DFT results

gas-phase reaction Hf(N(CH3)2)4 + SiH(NH2)3 → HfH(N(CH3)2)3 + Si(NH2)3(N(CH3)2), second reactant: a molecular model of a hydride on nitride; surface modeled: silicon nitride | PBE0-D3(BJ)//ωB97X-D3(BJ) (remark: not checked against measurements) | enthalpy of reaction at 298 K: 25.3 kJ/mol